PBEsol gives PbFe2OS2 (No. 59) a formation energy of -0.6 eV/atom. LDA gives a two-dimensional crystal of MoReTe4 (remark: doubtful: it includes the strain energy of another functional's geometry) a formation energy of 0.0 eV/atom.